Simulation summary

TiSn₂Te₆ (space group R3̄), R-3 order with 33% unlike pairs by r²SCAN+D3(BJ) => volumetric mass density 6.378 g/cm^3, nearest-neighbor distance averaged over all atoms 2.878 Å, lattice constant a 7.090 Å, c-axis length 37.71 Å